First-principles data

We ran DFT-r2SCAN on MgZr₂In₃ (space group Cmmm) and found that its elastic constant (C44) is 63.3 GPa, its elastic constant (C55) is 75.2 GPa and its elastic constant (C66) is 51.6 GPa.